DFT results

Q: What does G0W0 from r2SCAN give for monoclinic Ca2F2O2 (C2/m)?
A: The computed Eg (G0W0) is 7.53 eV.

Q: What does r2SCAN meta-GGA give for Sc in an interstitial position (Sc_i) in Ruddlesden–Popper O10Sr4Ti3?
A: The relaxation volume Ω_rel of an interstitial scandium atom is 18.4 Å³ and the change in the cell's net magnetic moment due to a single scandium interstitial is 2.11 Bohr magnetons.

Q: What does r2SCAN meta-GGA give for orthorhombic Mn2O5Sc (Cmcm)?
A: The theoretical density is 4.28 g/cm3, the formation energy with respect to competing phases is 57 meV/atom, the cohesive energy Ec is 5.66 eV atom⁻¹ and the N(EF) is 0.13 per eV per atom.

Task: estimate the r2SCAN+rVV10 result for rhombohedral HgS8Sn4 (R-3m).
Answer: computed bandgap 0.00 eV

Q: What does r2SCANh give for orthorhombic LaO3Pd (Pnma)?
A: The theoretical density is 7.54 g/cm3 and the formation energy with respect to competing phases is 60 meV/atom.

Q: What does r2SCAN+U give for monoclinic MnNiO7P2 (C2)?
A: The cell volume per atom is 10.9 Å³ per atom.

Q: What does r2SCAN meta-GGA give for a neutral Cd vacancy in Cd2OS (I-42d) (Cd-rich)?
A: The formation enthalpy is 3.87 eV.

Q: What does r2SCAN+D4 give for monoclinic Nb2S4Se2W (Cm)?
A: The modulus of rigidity (G) is 30 GPa and the E is 75 GPa.

Q: What does r2SCAN+rVV10 give for Tl2Cu2GeSe4 (Ibam)?
A: The bulk modulus B0 is 38 GPa.

Q: What does r2SCAN meta-GGA give for MgTe (F-43m)?
A: The modulus of rigidity (G) is 14 GPa and the E is 37 GPa.

Q: What does an optimally tuned hybrid (PBE-based) give for rhombohedral lanthanum tungsten nitride (R3c)?
A: The tuned percentage of short-range HF exchange is 10.0 % and the second central moment of the Wannier function used in the tuning procedure is 2.38 Å².

Task: estimate the HSE06 hybrid DFT result for Mg(SCN)2 (C2/c).
Answer: formation energy -0.17 eV atom⁻¹

Task: estimate the r2SCAN meta-GGA result for cubic In31NbP32 (P-43m).
Answer: bulk modulus B0 69 GPa

Task: estimate the r2SCAN+rVV10 result for rhombohedral Au2PtSn4 (R-3m).
Answer: formation energy -0.22 eV atom⁻¹

Task: estimate the DFT (PBEsol) result for the (10-10) surface of WC-type NbN (P-6m2).
Answer: E_surf 2.86 J m⁻²

Q: What does r2SCAN+rVV10, against HSE06's band edges give for P in an interstitial position (P_i) in monoclinic HgMg2Te3 (Cc)?
A: The acceptor energy level EA measured from the top of the valence band is 1.27 eV and the ionization energy of the deepest defect level, measured from the nearer band edge is 0.80 eV.